Computed values

methylated amorphous SiO2 (a model of SiOCH), with 2.8 Si-CH3 and 1.4 OH per nm², BCl3 adsorbed, 1.45 nm² cell by ωB97M-V//r²SCAN+rVV10 (remark: not checked against measurements; one patch of a glass that a learned potential made; the slab may have a lower form) => energy of molecular adsorption, with negative values meaning bound -0.54 eV
aqueous conversion of [In(C2H7NO)(OH)(H2O)3]²⁺ (octahedral, singlet, ligand bound by 1 alcohol OH and 1 amine N, protonated at coordinated alcohol O) to [In(C2H8NO)(OH)2(H2O)3]²⁺ (octahedral, singlet, ligand bound by 1 alcohol OH, protonated at amine N and coordinated alcohol O), balanced by liquid water; ligand, in any protonation state: ethanolamine by ωB97M-V/SMD//B3LYP-D4 with 12 explicit outer waters and a learned potential's vibrations (remark: not checked against measurements; unsure by about 10 kJ/mol; a species may have a lower form) => ΔG°(25 °C) 2.0 kJ/mol
bare Ru(0001) slab, reaction Ru(dmbd)(CO)3 → Ru(dmbd)(CO)2* + CO* (Ru(dmbd)(CO)3 = tricarbonyl(2,3-dimethylbutadiene)ruthenium) at a full inhibitor layer of pyridine (bound by pyridine → pyridine*; 2.5 per nm²), in-plane cell area 1.57 nm² by r²SCAN+rVV10 (remark: other bonds change too; the inhibitors move aside, over an unknown barrier) => partial charge of the reacting C atom at the transition state from Bader analysis 0.41 e
polar o-Hf0.5Zr0.5O2 with 6.25% of the cations replaced by Ce, in-plane lattice fixed to the polar phase's (111) plane at -1% biaxial strain, most stable orientation of this phase, one Hf15Zr15Ce2O64 special quasirandom structure by LDA (remark: not checked against measurements) => film energy relative to the polar orthorhombic phase (Pca2_1) film 0.0 meV per formula unit
In-Ga-Zn oxide (amorphous, 4:2:3 metal atomic ratio), Ga atom (bonded to 5 O; 3.82 Å from the defect) at an O vacancy holding one H (charge +1; as H on metal; the missing O was bonded to 2 In and 1 Ga; nearest metals Ga at 1.6 Å, In at 2.1 Å, In at 2.9 Å, In at 3.1 Å and Ga at 3.2 Å) by HSE06 on r²SCAN geometries (remark: such values missed their lab check; a learned potential made the glass) => quadrupole interaction constant C_Q of the ⁷¹Ga nucleus -19.9 MHz
clean NiO(100), reaction Ni* + Ga(CH3)3(g) → [1 Ga in Ni's place, with 1 CH3 adsorbed]* + Ni(CH3)2(g) at a top Ni atom (originally bonded to 5 O), 1.38 nm² slab cell by rev-vdW-DF2//r²SCAN+rVV10 (remark: not checked against measurements; another spin state is close in energy) => calculated reaction energy of the conversion reaction 0.30 eV
amorphous In-Ga oxide (In:Ga = 1:2), Ga atom (bonded to 4 O; 3.41 Å from the defect) at an O vacancy holding one H (charge -1; as H on metal; the missing O was bonded to 2 In and 2 Ga; nearest metals Ga at 1.9 Å, Ga at 2.4 Å, In at 2.5 Å, In at 2.6 Å and In at 2.7 Å) by HSE06 on r²SCAN geometries (remark: such values missed their lab check; a learned potential made the glass; metals trap two of the electrons, and in HSE06 such forms are almost never as stable as charge +1) => quadrupole interaction constant C_Q of the ⁷¹Ga nucleus -12.0 MHz
bare Cu(111) slab, reaction Hf(NMe2)4 → C8H23HfN4* + H* (by C-H scission; Hf(NMe2)4 = tetrakis(dimethylamido)hafnium) at a full inhibitor layer of HCOOH (bound by HCOOH → CHO2* + ½ H2; 6.7 per nm²), in-plane cell area 1.48 nm² by optB88-vdW//r²SCAN+rVV10 (remark: not checked against measurements; an unconfirmed saddle; the inhibitors move aside, over an unknown barrier) => apparent activation energy relative to the separated reactants -0.59 eV, ΔE‡ (from the adsorbed state) 0.56 eV
silicon dangling bond back-bonded to three carbon atoms near the interface of SiO2 with the (11-20) face of 4H-SiC, 0.8 Å into the 4H-SiC from interface 2, total charge 0, reaction: Si-H → H in one of that atom's back bonds by HISS + transition-state theory with a kT/h prefactor (remark: one path at one site in one model; the same calculation in HSE06 missed its lab check) => log10(k_forward [s⁻¹]), ZPE included, at 125 °C -32.9, log10(k_forward [s⁻¹]), ZPE included, at 400 °C -13.9, decadic logarithm of the ZPVE-corrected rate constant of the reverse reaction in s⁻¹ at 125 °C 10.8, decadic logarithm of the ZPVE-corrected rate constant of the reverse reaction in s⁻¹ at 400 °C 11.9
gas-phase reaction As(OMe)3 → AsH(OMe)2 + HCHO by CCSD(T)//PBE0-D3(BJ) (remark: not checked against measurements) => reaction enthalpy at 298 K 125.1 kJ/mol
H interstitial near the amorphous HfO2/amorphous SiO2 interface, depth of 3.8 Å in amorphous HfO2 from interface 1, 1 O neighbor(s) in charge state +1, 3 Hf neighbor(s) in charge state -1 by HSE06 (remark: one site in one model; shallow levels aren't counted) => lowest-formation-energy charge state with the Fermi level at the valence band edge of amorphous HfO2 1 e, charge state of lowest formation energy at the conduction band minimum of amorphous HfO2 -1 e
O-vacancy defect near the interface of an amorphous SiO2 film on amorphous InGaZnO4 (model #2), site in the amorphous SiO2 film, 4.4 Å off interface 2, CN = 2 (Si) by HSE06 (remark: one site in one model; one charge is only metastable; this method missed its lab check; includes rebonding) => mass-weighted distortion ΔQ (+2/+1) 5.5 amu^½ Å
single Cu adatom on 1 ML pseudomorphic Ru/Mo(110) by transition-state theory on PBEsol with r²SCAN+rVV10's prefactor (remark: not checked against measurements; the added element's arrangement is assumed; the prefactor is assumed, and may be tenfold off) => adatom hop rate per path along the second-easiest diffusion direction at 25 °C 490 s⁻¹, adatom hop rate per path along the second-easiest diffusion direction at 100 °C 48000 s⁻¹, adatom hop rate per path along the second-easiest diffusion direction at 250 °C 8.8e+06 s⁻¹, adatom hop rate per path along the second-easiest diffusion direction at 400 °C 1.6e+08 s⁻¹
gas-phase oxidative addition RhCp + HCl → RhHCpCl by PBE0-D3(BJ) on a saddle from the learned potential OrbMol-v2 (remark: not checked against measurements; DFT didn't confirm this saddle) => transition-state electronic energy relative to the separated reactants (triplet path, step 2 of 2) -72.3 kJ/mol
the gas-phase dissociation Fe(acac)⁺ → Fe⁺ + acac, acac: acetylacetonato by ωB97M-V//ωB97X-D3(BJ) (remark: not checked against measurements; a ground state's spin is unsure) => E_diss at 0 K 5.22 eV
Al3Sc [Pm-3m, no. 221], Al on Sc's site paired with one Sc vacancy by PBEsol (remark: not checked against measurements) => E_bind (isolated defects minus complex) for Sc vacancy and Al on Sc's site 0.01 eV
gas-phase reaction V(NtBu)(NMe2)3 → V(NtBu)(NMe2)2 + NMe2 by r²SCAN-D4//PBE0-D3(BJ) (remark: not checked against measurements) => bond dissociation enthalpy, ΔH_298 286.8 kJ/mol
an isolated pair of neutral P and Pb atoms, lowest electronic state found, relative to the separate atoms by scalar-relativistic LDA (remark: not checked against measurements) => interaction energy at a separation of 0.7 Å 607.3 eV, interaction energy at a separation of 0.8 Å 369.0 eV, interaction energy at a separation of 0.9 Å 227.3 eV
amorphous porous organosilicate (SiCOH) with a 2:3 molar ratio of methyl groups to silicon (Si27C18O45H54 structural model), reaction Si-O + H2O → Si-OH + H-O of one molecule with one Si-O bond, pre-reactive complex, one typical scissile bond (1.62 Å), attack at Si bearing 3 O and 1 C, leaving-group O attached to 2 Si, angle at O of 141° by r²SCAN+rVV10 (remark: the glass is a bond-switching model) => separation between the Si under attack and the departing O 1.64 Å, internuclear distance r between the attacked silicon and the oxygen of the attacking molecule 3.80 Å, distance between the attacking molecule's oxygen and the transferring hydrogen 0.97 Å, O(leaving)–H(transferred) distance 2.09 Å
elementary step CH3NHCH* + * → CH3NHC* + H* on Rh(111) by RPBE//rev-vdW-DF2 (remark: not checked against measurements) => reaction energy for separately adsorbed reactants and products -0.59 eV
a-CaMgSi2O6, reaction Ca-O + H2O → Ca-OH + H-O of one molecule with one Ca-O bond, at one representative 2.27 Å Ca–O bond, attacked Ca coordinated by 6 O, leaving O by 1 Si and 2 Ca at 117° and 135° to that bond by transition-state theory on r²SCAN+rVV10 (remark: not checked against measurements; a learned potential made the glass; other bonds change too; may be several orders of magnitude too high; the search is unsure in glasses with a metal; includes the molecule's move from another atom, where it may react more easily; the attacked bond doesn't fully break; no tunnelling or back reaction) => log10 of the first-order rate constant in s⁻¹ at 25 °C for a molecule adjacent to the bond -19.3
N vacancy near the Si3N4/GaN interface, polar faces of GaN, Si3N4/GaN interface #1 (Ga-polar, (0001)), 1.5 Å on the amorphous Si3N4 side, bonded to 1Ga+2Si by r2SCAN (remark: one site in one model; the defect moves or rebonds away from this site; the same calculation in HSE06 missed its lab check) => effective correlation energy U_eff at charge state 0 -0.49 eV
TaC [Fm-3m], dissolved Zn, rich limits set by the pure elements or spontaneous vacancies, ignoring other compounds by r2SCAN (remark: not checked against measurements) => activation energy for interstitial diffusion at equilibrium under Ta-rich conditions, referenced to the most stable site 7.75 eV, activation energy for interstitial diffusion at equilibrium under C-rich conditions, referenced to the most stable site 8.38 eV
the gas-phase dissociative ionization e⁻ + GeCl3(OtBu) → GeCl3⁺ + OtBu + 2 e⁻ by r²SCAN-D4//ωB97X-D3(BJ) (remark: not checked against measurements) => thermochemical onset at 0 K 12.02 eV